First-principles data

According to r2SCAN+rVV10, Rb12Th6Se19 (P1) (no spin) has a cell volume per atom of 34.3 Å3/atom.
At the HSE level, ZnCu2BSe3Cl (Pmn21) shows a net spin moment of 0.00 μB/atom.
According to PBEsol, with HSE06's band energies, Y2TeS2 (P-3m1) (carriers: holes) has an acoustic-phonon contribution to the hole resistivity, to the nearest 5% of 0.00 % and a m*_DOS,h (HSE06 bands) of 0.48 mₑ.
According to r²SCAN, the (111) surface plane of AlIn3Au2Pt2Mg4Li4 (Cmm2) has a γ_surf of 0.98 J/m2.
At the r²SCAN level, GaScSr2O5 (Ima2) shows a ΔHf of -3.08 eV per atom.
At the r²SCAN level, BiNaS2 (R-3m) shows a calculated density of 5.14 g cm⁻³, a formation energy ΔEcp relative to the most competing phases of -95 meV per atom and a cohesion energy of 3.20 eV per atom.
According to r²SCAN, the (011) surface of SmNiB4 (Pbam) (no spin) has a work function Φ of 3.89 eV.
At the at 0 K, r2SCAN level, Ta4Na3KSi8O28 (P1) shows a largest component of the clamped Pockels tensor of 0.69 pm/V, a maximum clamped n³r/ε (ε along the applied field) of 0.33 pm/V and a constant-strain EO figure of merit n³r in the most favorable direction of 3.1 pm/V.
At the r²SCAN level, WTa2Dy2CaN6 (Cmcm) shows a modulus of rigidity of 177 GPa and a Young's modulus of 434 GPa.
According to r2SCAN+D4, AuAgSe (Fddd) has a net spin moment of 0.00 μB/atom.
According to r²SCAN, IrPTe (P213) (temperature: 300) has a κL along the highest-κ direction at 300 K (r2SCAN, BTE) of 36.27 W/(m·K), a κL (avg., isotopically pure, 300 K, r2SCAN-BTE) of 39.02 W/(m·K), a 4ph scattering rate Γ_4ph normalised by the total rate for heat-carrying modes at 300 K (BTE with r2SCAN force constants) of 4.0 %, a phonon mean free path at 50% cumulative lattice thermal conductivity at 300 K (BTE, r2SCAN) of 166.3 nm, an aa component of the lattice thermal conductivity tensor at 300 K (BTE with r2SCAN force constants) of 36.27 W/(m·K) and a lattice contribution to the thermal conductivity along b at 300 K (Boltzmann transport, r2SCAN meta-GGA) of 36.27 W/(m·K).
According to r²SCAN, Ga2Cs5 (P4/mmm) has a ΔHf of -0.07 eV per atom.
According to r²SCAN, Cu3TaPo4 (P-43m) (temperature: 900, carriers: electrons, doping: 19) has a μe (AMSET, 900 K, second-best axis) of 15 cm²/Vs, a ratio of POP to total scattering rate for electrons in the pristine crystal at T = 900 K of 82 %, a 1/τ_POP (electrons, pure crystal, 900 K) of 55.7 per ps, an electron mobility at n = 10¹⁹ cm⁻³ and 900 K (AMSET) of 12 cm²/Vs, an electrical conductivity σ calculated with AMSET for 10¹⁹ cm⁻³ electron doping at 900 K of 19 S/cm and a maximum n-type power factor along the best axis at 900 K (AMSET) of 30.4 μW/(cm K²).
According to r2SCAN+rVV10, SrCuPH (P4/nmm) has a net spin moment of 0.00 μB/atom.
When BeTe (F-43m) is measured, the band gap is 2.8 eV. At the evGW0 level, BeTe (P63mc) shows a theoretical energy gap of 3.52 eV.
According to Boltzmann equation in r2SCAN, with Zn's mass set to 9, ZnB2S4 (I-4) (temperature: 300, mass of: Zn, mass: 9.0) has an average lattice thermal conductivity at 300 K (BTE, r2SCAN) with the atomic mass of one element changed of 37.05 W/(m·K), a maximum directional κL at 300 K from the r2SCAN phonon Boltzmann transport equation with one element's mass modified of 43.43 W/(m·K), a lowest directional κL at 300 K (r2SCAN, phonon BTE, mass of one element altered) of 33.85 W/(m·K), a κ_lat anisotropy ratio (max/min) at 300 K from the r2SCAN phonon BTE with mass substitution on a single element of 1.28, a r2SCAN BTE isotope-pure κph at T = 300 K, averaged over directions, with one element assigned a different mass of 38.13 W/(m·K) and a mean phonon Γ/ω at 300 K (r2SCAN BTE, atomic mass of one species altered) of 0.52 %.
At the r2SCAN+rVV10 level, ordered SnTe0.5Se0.5 (P21/c) shows a calculated density of 6.20 g cm⁻³, a formation energy ΔEcp relative to the most competing phases of 15 meV per atom and a cohesion energy of 3.40 eV per atom.
At the DFT-LDA level, the (10-12) surface plane of Hg3Mg2Er (P-3m1) shows a work function Φ of 4.11 eV.
At the r²SCAN level, ThPd6O8 (Fm-3m) (temperature: 300) shows a κL along c at 300 K (r2SCAN-BTE) of 32.92 W/(m·K) and a lattice thermal conductivity enhancement on isotopic purification at 300 K (r2SCAN) of 11.2 %.
According to self-consistent phonons (a learned potential corrected by r2SCAN+rVV10, on DFT's structure as the potential relaxed it when warm), Cd4Mg7Ag2I18Br6 (P312) (temperature: 300) has a lowest static mode wavenumber in the superlattice at 300 K from SCPH using an r2SCAN-corrected machine-learned force field of 13 cm^-1, a static ω of the softest cell-doubling phonon (T = 300 K, SCPH, r²SCAN-corrected ML potential) of 13 cm^-1, a static frequency of the lowest-lying zone-centre optic mode at 300 K by SCPH with an interatomic potential corrected to the r2SCAN level of 24 cm^-1, a static frequency of the softest zone-centre optic mode, when that mode is polar, from SCPH at 300 K using an r²SCAN-corrected interatomic potential of 24 cm^-1, a σ^A (300 K, SCPH, r²SCAN+rVV10-corrected ML potential) of 0.35 and a vibrational free energy at 300 K from SCPH with an r2SCAN-corrected potential of -64.7 meV per atom.
Experiment gives VYO4 (I41/amd) a thermal conductivity of 9.5 W/(m K) (single crystal, along c, undoped, approximate literature average). At the Boltzmann equation in r2SCAN level, wakefieldite (VYO4) (temperature: 300) shows a directionally averaged lattice thermal conductivity κL at 300 K from the r2SCAN phonon BTE of 9.28 W/(m·K), a smallest eigenvalue of the κL tensor at 300 K (r2SCAN-BTE) of 8.14 W/(m·K), a lattice thermal conductivity anisotropy ratio κ_max/κ_min at 300 K (BTE, r2SCAN) of 1.42, a mean phonon Γ/ω at 300 K (r2SCAN BTE) of 1.85 % and a coherence fraction κC/(κP + κC) at 300 K from r2SCAN BTE calculations of 4.90 %.
According to r²SCAN, Be3ZnTe4 (P-43m) has an aa component of the lattice thermal conductivity tensor at 300 K (BTE with r2SCAN force constants) of 24.37 W/(m·K), a lattice contribution to the thermal conductivity along b at 300 K (Boltzmann transport, r2SCAN meta-GGA) of 24.37 W/(m·K), a κL along c at 300 K (r2SCAN-BTE) of 24.37 W/(m·K), a phonon mean free path at 50% cumulative lattice thermal conductivity at 300 K (BTE, r2SCAN) of 140.6 nm, a κL (avg., isotopically pure, 300 K, r2SCAN-BTE) of 27.54 W/(m·K) and a 4ph scattering rate Γ_4ph normalised by the total rate for heat-carrying modes at 300 K (BTE with r2SCAN force constants) of 8.0 %.
At the r²SCAN level, AlSiAsO5 (P-1) shows a calculated density of 3.42 g cm⁻³ and a cohesion energy of 5.68 eV per atom.
According to r2SCAN+rVV10 with the gap of G0W0@r2SCAN, with independent particles, In3NaRb2Te6 (Ibam) (gap: G0W0, wavelength: 248, period: 100, width: 30, height: 150) has a film RI at 248 nm of 2.71 and a k_film(248 nm) of 1.30.
According to perturbation theory (r2SCAN), Rh2TiHfLi2GeSi (R3m) (temperature: 900, bands: hse06, carriers: holes, doping: 19) has an ε∞ used in AMSET of 17.0.
At the r2SCAN+rVV10 level, Rb2BeSnTe4 (C2/c) shows a ΔHf of -0.73 eV per atom.
At the r²SCAN level, the (101) surface plane of Al4ZnNi (P4/mmm) (no spin) shows a γ_surf of 1.35 J/m2.
According to r2SCAN+rVV10, Bi2C3O9 (R3m) has a cell volume per atom of 11.5 Å3/atom.
At the r²SCAN level, SiP (P42/m) (temperature: 300, carriers: holes, doping: 19) shows a hole mobility μh at 300 K along the second-highest-mobility axis (AMSET) of 586 cm²/Vs, a ratio of POP to total scattering rate for holes in the pristine crystal at T = 300 K of 97 %, a hole POP scattering rate at 300 K (undoped crystal) of 9.9 per ps, a hole mobility at p = 10¹⁹ cm⁻³ and 300 K (AMSET) of 170 cm²/Vs, a hole conductivity σp from AMSET (10¹⁹ holes/cm³, 300 K) of 273 S/cm and a peak thermoelectric power factor (PF) for holes along the most favorable axis calculated with AMSET at 300 K of 19.8 μW/(cm K²).
According to r2SCAN+rVV10, K3C4S (P3m1) has a calculated density of 1.69 g cm⁻³, a formation energy ΔEcp relative to the most competing phases of 38 meV per atom, a cohesion energy of 5.05 eV per atom and a total DOS at the Fermi energy of 0.16 per eV per atom.
According to r²SCAN, the (11-5) surface plane of CoVScB6 (P2/m) (no spin) has a work function Φ of 4.61 eV.
At the HSE level, Re2PdO8 (C2221) shows a theoretical minimum vertical gap between the valence and conduction bands of 3.04 eV.